Simulation summary

Compound; Symmetry; Functional; Remark; Result
Bi3 Ca3 Rh1; Pmn2_1; r2SCAN+rVV10; -; formation energy -0.79 eV per atom
Ge1 Nb4 Te8; Imm2; r²SCAN; -; formation energy -0.46 eV per atom
Mg1 Mn1 Se6 Ta2; P3; r2SCAN+rVV10; the magnetic order is undecided; net spin moment 0.05 μB per atom
La4As3; I-43d; r²SCAN; -; net spin moment 0.00 μB per atom